Computed values

Within r2SCAN ΔSCF on r2SCAN+rVV10 geometries, a Cl atom (in Cl2HSi; bonded to Si, and to Zn of the surface) of reacted SiHCl3 (split into Cl2HSi (on O and Zn) and Cl (on Ga)) on bare amorphous InGaZnO4 (coverage 0.86 per nm²) (remark: its lab check passed, but had no case like this; one small patch, and a learned potential made the glass; other products may be lower) is found to have a Cl 2p3/2 binding energy (referenced to the vacuum level of the adsorbate-free surface, calibrated to one measured line) of 206.32 eV.
Within r2SCAN+rVV10, ZrCl<sub>4</sub> on hydroxyl-covered rutile SnO<sub>2</sub> (110) with μ1-OH and bridging OH densities of 4.7 and 4.7 nm⁻², respectively (0.78 intact molecules per nm²) (remark: not checked against measurements; depends on the slab's thickness) is found to have an E<sub>ads</sub> (negative for stable adsorption) of -1.85 eV.
Within ωB97M-V//ωB97X-D3(BJ), gaseous Ir(cyclo[C(CHCH3)CHCHCHCH])(cod) (cod: 1,5-cyclooctadiene) is found to have a 2S+1 (ground state) of 2.
gaseous Si(NEt2)⁻ (triplet, anion of: (diethylamido)silicon) was studied in r2SCAN-D4//ωB97X-D3(BJ) (remark: the singlet is spin-contaminated, so the true gap may differ much; a ground state's spin is unsure; more diffuse functions might bind the anion more), where its triplet-to-singlet electronic energy change equals 0.08 eV.
A Sb-for-In substitution (Sb<sub>In</sub>) in InP was studied in DD-RSH-CAM, where its (+2/+1) level relative to the valence band maximum equals 0.92 eV, its (+2/+1) level's depth below the conduction band minimum equals 0.53 eV, its (+1/0) level relative to the valence band maximum equals 1.24 eV and its (+1/0) level's depth below the conduction band minimum equals 0.21 eV.
Within HSE06, a vacant O site (Va<sub>O</sub>) in HfSiO<sub>4</sub> (I4<sub>1</sub>/amd, no. 141) (total magnetization (μB): 1 for q = -1, 0 for q = -2) (remark: one charge is never the lowest (negative U); the spin is unsure; a lower electronic state was found; such energies were too low in their lab check) is found to have an optical ionization energy (vertical) for electron detrapping from charge -2 of 1.98 eV and an E<sub>em</sub> for hole capture at q = -2 (vertical, if radiative) of 5.26 eV.
Within r2SCAN+rVV10, the band of the symmetric N-H stretch of hydrogen-bonded NH2 bonded to Si (one mode per cell) at the reacting site before the step N-MoF5* + NH3 → N-MoF4(NH2)* + HF (earlier: MoF6 binds at N-H and loses F as HF; one surface proton had also moved) on β-Si<sub>3</sub>N<sub>4</sub>(0001) covered with NH<sub>2</sub> (6.0 nm⁻²) and NH (6.0 nm⁻²) (cell area 1.5 nm²) (remark: not checked against measurements) is found to have a per-cell infrared absorption intensity for light polarized normal to the surface of 3.3 km/mol.
bismuth-doped SiGe (F-43m) with a dopant concentration of 3.7×10²⁰ atoms/cm³ (1.56% of the germanium replaced) (chemically ordered alloy, periodic neutral impurities, r2SCAN lattice of the undoped host, spin-orbit coupling neglected) was studied in TASK on r2SCAN geometries (remark: the same calculation in HSE06 missed its lab check; the mass is rough, as the band is strongly mixed), where its electron optical mass equals 0.312 m_e and its unscreened Drude plasma energy equals 1.27 eV.
the reaction Ti(CH3CH(CH3)O)(NH3)* → Ti(CH3CH(CH3)OH)(NH2)* on N/Ti-terminated TiN(100) was studied in r2SCAN+rVV10//rev-vdW-DF2 (remark: the same calculation in rev-vdW-DF2 missed its lab check; a reactant or product has no intact minimum), where its activation energy from the adsorbed reactant equals 1.13 eV.
Within ωB97M-V/SMD//B3LYP-D4 with no outer waters, the aqueous conversion of [Fe(H2O)6]²⁺ (octahedral, quintet) to [Fe(H2O)5]²⁺ (trigonal bipyramidal, quintet) (H₂O(l) used to balance the equation) (remark: not checked against measurements) is found to have a standard-state Gibbs free energy change (25 °C) of 20.1 kJ mol⁻¹.
An O atom (bonded to 1 In, 1 Ga and 1 Zn at 1.87 to 2.09 Å) in amorphous In-Ga-Zn oxide (In:Ga:Zn = 3:1:2) (defect-free, quenched sample 1) was studied in HSE06 on r2SCAN geometries (remark: such values missed their lab check; a learned potential made the glass), where its ¹⁷O quadrupole coupling C_Q (eQV_zz/h) equals 6.46 MHz.
the electron-induced ion-pair dissociation of gaseous Mo(CO)5(PH3) into PH3⁺ and Mo(CO)5⁻ was studied in PBE0-D3(BJ)//ωB97X-D3(BJ) (remark: not checked against measurements), where its thermodynamic threshold (T = 0 K) equals 9.20 eV.